DFT results

r²SCAN predicts that monoclinic Mg<sub>2</sub>N<sub>4</sub>SiSn (space group C2) (+3.6% isotropic strain within the (001) plane) has a directional harmonic mean hole mass ⟨1/m<sub>h</sub>*⟩⁻¹ of 4.847 m_0, an E(ε) − E(0) of 26.62 meV atom⁻¹ and a mean biaxial stress (tension positive) of 9.569 GPa.
PBE predicts that orthorhombic LiNa<sub>5</sub>S<sub>6</sub> (space group Amm2) has a directional harmonic mean hole mass ⟨1/m<sub>h</sub>*⟩⁻¹ of 0.964 m_0.
LDA predicts that rhombohedral Al<sub>2</sub>O<sub>6</sub>ScY (space group R3) (remark: doubtful) has a directional harmonic mean hole mass ⟨1/m<sub>h</sub>*⟩⁻¹ of 1.796 m_0.
LDA gives GaAl4As5 (space group R3m) a directional harmonic mean hole mass ⟨1/m<sub>h</sub>*⟩⁻¹ of 0.203 m_0.